First-principles data

Compound & Functional & Remark & Thermodynamic driving force as ΔG of reaction at 200 °C, each gas at 1 bar [eV] \\
\hline
reaction 1/2 [RhCl(CO)2]2(g) + 4/3 SiH3CH3(g) → RhSi(s) + 1/3 SiHCl3(g) + 2 CO(g) + 11/6 H2(g) + 4/3 CH3(g) & optB88-vdW//rev-vdW-DF2 & this method missed its lab check, putting depositions too far uphill & -0.45 \\